crystal	system	functional	remark	result
SiOCH, modeled as methylated amorphous SiO₂ with 2.8 Si-CH₃ and 1.4 OH per nm²	reaction O-H* + Ru(EtCp)(dmpd) → O-Ru(EtCp)* + Hdmpd (Ru(EtCp)(dmpd) = (2,4-dimethylpentadienyl)(ethylcyclopentadienyl)ruthenium) at a full inhibitor layer of (dimethylamino)trimethylsilane (bound by SiMe3(NMe2) + H* → SiC3H9* + C2H7N; 0.7 per nm²), surface cell area 1.45 nm², p = 10 Pa	transition-state theory on r2SCAN+rVV10	not checked against measurements; one patch of a glass that a learned potential made; the slab may have a lower form; with estimated vibrations	Arrhenius activation energy of desorption of the gaseous product (250 °C) 1.56 eV; log10 of the prefactor of desorption of the gaseous product in s⁻¹ (250 °C) 19.7; log10 of the rate constant of desorption of the gaseous product in s⁻¹ (250 °C) 4.7
a-Si₃N₄ slab terminated by NH₂ (4.3 nm⁻²) and NH (4.3 nm⁻²)	reaction N-H* + Ru(EtCp)2 → N-Ru(EtCp)* + EtCpH (Ru(EtCp)2 = bis(ethylcyclopentadienyl)ruthenium) at a full inhibitor layer of HCOOH (bound by HCOOH + NH2* → CHO2* + NH3; 4.3 per nm²), less one molecule per cell,, surface cell area 1.16 nm², p = 10 Pa	transition-state theory on ωB97M-V//r2SCAN+rVV10	not checked against measurements; its edge-sharing tetrahedra may be unusually reactive; one patch of a glass that a learned potential made; the separated products may be too high; the slab has a lower form; with estimated vibrations	Arrhenius activation energy of desorption of the gaseous product (250 °C) 1.40 eV; log10 of the rate constant of desorption of the gaseous product in s⁻¹ (250 °C) 4.9